Simulation summary

DLPNO-CCSD(T)/CBS//B3LYP-D4 plus ωB97M-V/SMD solvation gives the aqueous cleavage of the Si-N bond of Si(OH)3-NH2 (a cluster model of silicon nitride) by HF (4 further explicit waters, etchant at 1 mol/L, associative path) (remark: this method missed its lab check) a Gibbs energy of the reactant complex relative to the separated reactants (25 °C) of 6.1 kJ/mol, a Gibbs energy of the first transition state relative to the separated reactants (Si-F forms, 25 °C) of 15.8 kJ/mol, a Gibbs energy of the intermediate relative to the separated reactants (adduct, 25 °C) of -43.3 kJ/mol, a Gibbs energy of the second transition state relative to the separated reactants (Si-N breaks, 25 °C) of -28.0 kJ/mol and a Gibbs energy of the product complex relative to the separated reactants (25 °C) of -43.2 kJ/mol.
PBEsol on r2SCAN geometries predicts that the recoil ejection of F from the surface of fluorinated monoclinic ZrO$_{2}$($\bar{1}$11) surface with 18.0 F atoms per nm² (fluorine at the very top of the slab, attached through 1 F–Zr bond, recoiling perpendicularly outward, 0 K, 1.33 nm² cell) (remark: not checked against measurements) has a frozen-atom removal energy (to take neutral F far away with every atom frozen) of 6.95 eV.
DFT-r2SCAN gives a Ga atom (bonded to 4 O; to 5 O without the defect; 2.77 Å from the defect) at interstitial H (charge +1; as a hydroxyl; nearest metals Ga at 2.3 Å, Ga at 2.6 Å, Ga at 2.8 Å, Ga at 2.8 Å and Ga at 2.8 Å) in amorphous indium-gallium oxide (1:5 In:Ga) (remark: not checked against measurements; a learned potential made the glass; without the cell's charged background, about 0.2 eV higher per unit of positive charge; with the core hole its sign may differ) an initial-state Ga 1s binding-energy shift (relative to its element's mean in the defect-free film) of 0.35 eV and an initial-state Ga 1s binding-energy shift (relative to the same atom without the defect) of 0.10 eV.
rev-vdW-DF2 predicts that the band of the O-H stretch of hydrogen-bonded OH bonded to three Al (the higher in wavenumber of 2 such; one mode per cell) at the reacting site after the step O-H* + HfCl4 → O-HfCl3* + HCl on hydroxylated α-Al2O3(1-102), with 4.1 terminal OH and 4.1 bridging OH per nm² (1.2 nm² cell) (remark: not checked against measurements; the product may have lower forms) has an infrared intensity (per cell, field normal to the surface) of 99 km/mol.